Computed values

When a neutral vacant Ti site in Co4 Ge7 Ti4 [No. 139] (Ti-rich growth conditions) is calculated with r2SCAN, the defect formation enthalpy ΔH_f is 2.26 eV.

When the Bi2 Pd3 S2 (211) surface [No. 199] is calculated with r²SCAN+rVV10, the surface energy per unit area is 0.91 J/m².

We ran RPBE on the C4 Ni1 Sc3 (001) surface [No. 71] (slab: large) and found that its ΔE_O (RPBE) is -1.654 eV.

We ran r²SCAN+rVV10 on CaTeO3 [P21] and found that its bulk modulus K is 35 GPa.

We ran LDA on the Ga1 N3 Zr6 (20-1) surface [No. 11] and found that its surface energy per unit area is 1.69 J/m².

When B6 Ni12 Sc1 [No. 36] is calculated with r2SCAN, the modulus of elasticity in shear is 90 GPa and the modulus of elasticity in tension is 236 GPa.

When alpha-bismuth tantalate is calculated with HSE06 with spin-orbit coupling where it matters, over all directions, the electron effective mass m* is 1.53 m0.

When the Lu1 Pt2 Si2 (101) surface [No. 139] is calculated with r2SCAN, the surface energy per unit area is 1.39 J/m².

When zinc cyanamide (ZnCN2) [No. 122] is calculated with HSE06, the net magnetization is 0.00 μ_B/atom.

When Al4 Ba1 O12 Sb2 [No. 87] is calculated with HSE06, the net magnetization is 0.00 μ_B/atom.

We ran r2SCAN on the Heusler Ni2TaGa (110) surface (remark: on (110), with the saddle 0.67 eV below the gas) and found that its r2SCAN activation energy for NH3 dissociation from the gas phase is 0.00 eV.

We ran r2SCAN on the (01-15) surface of Zr3TaN4 [R-3m] and found that its surface energy per unit area is 1.71 J/m².

We ran r2SCAN on NaHf3N4 [P63/mmc] and found that its mass density is 10.34 g/cm3, its energy above the convex hull of competing phases is 33 meV per atom, its crystal binding energy relative to isolated atoms is 6.65 eV per atom and its DOS(E_F) is 0.15 per eV per atom.

When Bi1 O3 Tl1 [No. 33] is calculated with rev-vdW-DF2, the net magnetization is 0.00 μ_B/atom.

When the ordered RhIn0.2Al0.8 (001) surface [No. 123] is calculated with r2SCAN, the surface energy per unit area is 1.46 J/m².

When In1 S3 Sb1 [No. 36] is calculated with DD-RSH-CAM with spin-orbit coupling, the calculated E_g^dir − E_g (DD-RSH-CAM) is 0.64 eV.

We ran r2SCAN on Ba1 Fe31 [No. 225] and found that its net magnetization is 2.55 μ_B/atom.

We ran r2SCAN on the Ga1 O9 V3 (100) surface [No. 15] and found that its adsorption energy of atomic hydrogen on a surface anion is -0.61 eV.

When La4 P1 S3 [No. 139] is calculated with r²SCAN+rVV10, the elongation of the Wulff shape is 1, the Wulff shape flatness is 1, the average surface energy γ_avg of the Wulff particle is 0.84 J/m², the formation energy ΔE_f for a 5 nm crystallite is -2.138 eV per atom and the A({001})/A_total from the Wulff construction is 33.3 %.

We ran r²SCAN+rVV10 on tricadmium silicate (Cd3SiO5) [No. 129] and found that its mass density is 6.41 g/cm3, its energy above the convex hull of competing phases is 4 meV per atom and its crystal binding energy relative to isolated atoms is 4.47 eV per atom.

When Pb1 Pt1 Te1 [No. 198] is calculated with r2SCAN, the E_form is -0.42 eV per atom.

When the Ag1 I3 In2 (203) surface [No. 62] is calculated with r²SCAN+rVV10, the surface energy per unit area is 0.23 J/m².

We ran HSE06 on ordered Sr0.5Ca0.5CO3 [No. 26] and found that its calculated bandgap is 6.79 eV.

We ran PBEsol, at the ground state's structure on Al2 B8 Ba4 Cl3 Na1 O18 [No. 102] and found that its estimated depth of the Ce³⁺ 5d level below the conduction band edge is 1.58 eV.